Calculated properties

interstitial Na in amorphous Ru46W28N26 (largest interstitial voids as initial sites, relaxed, arithmetic mean over sites) was studied in DFT (r2SCAN) (remark: a learned potential made the glass), where its Bader partial charge of sodium at rest, not at the saddle point equals 0.79 e, its VB(Na), relaxed site equals 6.5 Å³, its magnetic moment on Na at its relaxed site equals 0 μB and its separation of the sodium atom from its closest neighbor in the relaxed state equals 2.21 Å.

Vacancy-mediated sodium diffusion in HfC (Fm-3m, #225) (substitutional on the Hf site, paired with V_Hf) was studied in DFT (r2SCAN), where its sodium Bader net charge in the minimum-energy state equals 0.79 e, its magnetic moment of Na in the lowest-energy state equals 0 μB, its ΔV_rel (ground state) equals -0.7 Å³ and its minimum Na-C distance in the ground state equals 2.41 Å.

The sodium–vacancy complex (Na_Ca–Va_F) in fluorite CaF2 (charge 0, atom: Na with 7 F at 2.28 to 2.40 Å, part of the defect) was studied in DFT (r2SCAN), where its Na Bader charge q (ground state) equals 0.90 e.